We ran r²SCAN+rVV10//rev-vdW-DF2 on the reaction SiH3SiH2* → SiH3* + SiH2* on Si-terminated MnP-type RhSi(011) (axes b < a < c) (remark: the same calculation in rev-vdW-DF2 missed its lab check; an adsorbate has partly split; the saddle has no imaginary mode on a rigid slab; the saddle is mainly another motion than the bond's breaking) and found that its activation barrier from the adsorbed reactant is 0.53 eV. We ran r2SCAN on a lithium metatantalate(112̄0) slab (R3c, No. 161) (LiNbO3-type structure, 15.4 Å slab, relaxed in the 1×1 cell, a cut that shares one atomic plane's atoms between the two sides, with Li and Ta outermost on both sides, for the O atom 1.83 Å below the outermost atom) (remark: may depend on the slab's thickness; the slab may have begun to change phase, so it may depend on the thickness) and found that its outward displacement from the bulk site is 0.06 Å, its lateral displacement from the bulk site is 0.16 Å, its Bader charge is -1.28 e and its shortest O-Ta distance is 1.949 Å.